aqueous [GeCl3(OH)3]²⁻, octahedral, singlet
functional: B3LYP-D4/C-PCM with no outer waters
shortest germanium–chlorine bond length: 2.442 Å
greatest distance from Ge to a bonded Cl atom: 2.447 Å
germanium–hydroxide bond length: 1.860 Å